Formula & Case & Theory & Remark & Result \\
\hline
substitutional Al at the Si site 4.4 Å below the Co/Si-terminated CoSi(100) surface & - & r²SCAN+rVV10 on rescaled rev-vdW-DF2 geometries & the same calculation in rev-vdW-DF2 missed its lab check on pure metals; the slab may have a lower magnetic state; the clean slab may be magnetic & formation energy of substitutional Al on the Si site (referenced to the elemental solids) 0.05 eV \\
single S_Rh defect on a site 2.2 Å under the stepped (211) surface of Rh & S relaxes off the site & RPBE on rescaled rev-vdW-DF2 geometries & the same calculation in rev-vdW-DF2 missed its lab check on pure metals; metastable, as the impurity lies over 1 eV lower away from the site & E$_{sub}$ (S from H$_2$S(g) − H$_2$(g), Rh to Rh(s)) 0.89 eV \\
one Zn atom replacing one Si atom 4.4 Å under the Si-terminated (112) face of MoSi$_2$ in its tetragonal form & - & rev-vdW-DF2 & this method missed its lab check on pure metals & formation energy of substitutional Zn on the Si site (referenced to the elemental solids) 1.18 eV \\
Mn in place of one Cu atom in the top plane of the Cu(111) surface & - & r²SCAN+rVV10 on rescaled rev-vdW-DF2 geometries & the same calculation in rev-vdW-DF2 missed its lab check on pure metals & energy of substituting a free manganese atom for copper, with the removed atom going to solid copper -3.49 eV; ΔE$_{seg}$ (this site minus the equivalent site at 4.1 Å depth) -0.13 eV \\